Calculated properties

compound; symmetry; system; theory; remark; result
VMn2Tl; Fm-3m; -; DFT (PBEsol); doubtful; "density of states within about 0.2 eV of the Fermi energy 0.705 states/eV per atom; mean carrier speed at the Fermi energy 2.805 10⁵ m/s; degree of spin polarisation around E_F 3.96 %; VRH shear modulus G 22.31 GPa; Young's modulus E in the Hill approximation 62.74 GPa; C11 123.7 GPa"
orthorhombic CrMnO₄; Cmmm, no. 65; external pressure of 5 GPa; DFT (PBEsol); -; "density of states within about 0.2 eV of the Fermi energy 0.359 states/eV per atom; degree of spin polarisation around E_F -66.72 %; highest spin magnetic moment among all atomic sites 2.372 μ_B"
orthorhombic TiPb₂TaO₆; Pmm2, no. 25; -; DFT (PBE); -; density of states within about 0.2 eV of the Fermi energy 0.315 states/eV per atom
cubic LiCd₃; Fm3̄m, no. 225; external pressure of 3 GPa; DFT-LDA; -; "density of states within about 0.2 eV of the Fermi energy 0.249 states/eV per atom; mean carrier speed at the Fermi energy 13.38 10⁵ m/s"
cubic Zr₃Au; Pm3̄n, no. 223; in the unit cell of Ta₃Au; DFT (PBE); -; density of states within about 0.2 eV of the Fermi energy 0.928 states/eV per atom
tetragonal LaPtNiSi₂; I4mm, no. 107; -; DFT (PBE); -; density of states within about 0.2 eV of the Fermi energy 0.437 states/eV per atom
Pt3Au; Pm-3m; -; PBEsol+SOC; -; "density of states within about 0.2 eV of the Fermi energy 0.981 states/eV per atom; mean carrier speed at the Fermi energy 3.882 10⁵ m/s"
TaTiCrC; P-3m1; on the lattice of TaVCrC; DFT (r2SCAN); -; density of states within about 0.2 eV of the Fermi energy 0.753 states/eV per atom
Ni2Al; P-3m1; +2% biaxial strain in the (11-20) plane; revTPSS; -; density of states within about 0.2 eV of the Fermi energy 0.532 states/eV per atom
MoCo2B4; Immm; +1.5% biaxial strain in the (010) plane; DFT (PBEsol); -; "density of states within about 0.2 eV of the Fermi energy 0.272 states/eV per atom; ΔE vs. the undeformed cell 6.716 meV atom⁻¹; mean in-plane stress σ_∥ (positive = tensile) 9.162 GPa"
orthorhombic Ti₂TaMoSi₄; Pmm2, no. 25; +1.5% equibiaxial strain in (001), other strain components zero; WC; -; density of states within about 0.2 eV of the Fermi energy 0.487 states/eV per atom
monoclinic ZrWGa₆; C2/m, no. 12; (010) biaxial strain, ε = +2%; vdW-DF-cx; -; density of states within about 0.2 eV of the Fermi energy 0.335 states/eV per atom
Hf4NbN5; R-3m; -; SCAN; -; density of states within about 0.2 eV of the Fermi energy 0.293 states/eV per atom
orthorhombic In₄PBi₃; Amm2, no. 38; +1% strain applied along the [010] axis; DFT-LDA; -; "density of states within about 0.2 eV of the Fermi energy 0.454 states/eV per atom; ΔE vs. the undeformed cell 0.068 meV atom⁻¹; uniaxial tensile stress (negative in compression) 0.166 GPa"
Ti4CN; I-4m2; +2% uniaxial strain along [100]; DFT (PBE); -; density of states within about 0.2 eV of the Fermi energy 0.550 states/eV per atom
trigonal Ni₂Au₂In₃Sn₃; P3m1, no. 156; (101̄0) biaxial strain, ε = -0.8%; DFT (PBEsol); -; "density of states within about 0.2 eV of the Fermi energy 0.327 states/eV per atom; ΔE vs. the undeformed cell 1.293 meV atom⁻¹; mean in-plane stress σ_∥ (positive = tensile) -1.084 GPa"